First-principles data

Compound; Symmetry; System; Method; Remark; Result; observed
BaCaNi; P21/m; +2% uniaxial strain along [100], other dimensions held; SevenNet-0 (machine-learned potential); doubtful: it relaxed to a cell whose proportions differ from the given one's by over 8%; lowest zone-center optical phonon frequency (negative if imaginary) -80.96 1/cm; -
rhombohedral Mg7Se2Te5; R3m, no. 160; -; DFT-LDA; -; calculated lowest direct bandgap 1.682 eV; -
HfPb2GeO8; Cmm2; on the lattice of HfSn2GeO8; HSEsol; -; calculated lowest direct bandgap 2.483 eV; -
monoclinic LuO4Y; C2/m, no. 12; -; r2SCAN+D3(BJ)-ATM; doubtful: it includes the strain energy of another functional's geometry; E_form -3.26 eV per atom; -
tetragonal CdHfN2; I-42d, no. 122; -; MS-B86bl; doubtful; directionally averaged hole effective mass (harmonic mean) 0.997 m_0; -
tetragonal Al5N4P; I-4m2, no. 119; -; PET-OMat-S (machine-learned potential); -; bulk modulus B_0 157 GPa; -
trigonal CdHgMg2Te4; P3m1, no. 156; (0001) biaxial strain, ε = -1%; HSE06 hybrid DFT; -; lowest zone-center optical phonon frequency (negative if imaginary) 23.07 1/cm; -
Ti4N5; I4/m; -; GFN1-xTB (tight binding); -; lowest zone-center optical phonon frequency (negative if imaginary) 93.70 1/cm; -
orthorhombic HgPbS2; Amm2, no. 38; same cell size and shape as PbSnS2; rVV10; -; lowest zone-center optical phonon frequency (negative if imaginary) -61.04 1/cm; -
rhombohedral Cd4SSe2Te; R3m, no. 160; -; PET-OMat-S (machine-learned potential); -; "G_H 15.40 GPa; VRH Young's modulus 41.30 GPa; second-order elastic constant C11 67.49 GPa; second-order elastic constant C12 31.96 GPa; second-order elastic constant C13 29.06 GPa; second-order elastic constant C33 73.55 GPa"; -
cubic Rh7V; Fm-3m, no. 225; -; DFT (PBEsol); -; "density of states within about 0.2 eV of the Fermi energy 0.947 states/eV per atom; G_H 177.9 GPa; VRH Young's modulus 443.5 GPa; second-order elastic constant C11 467.7 GPa; second-order elastic constant C12 203.5 GPa; second-order elastic constant C44 217.2 GPa"; -
Cd2GeO4; I-42m; -; DFT (PBEsol); -; electron band mass 0.25 m_0; Cd2GeO4 (amorphous): electron mass = 0.33 m_e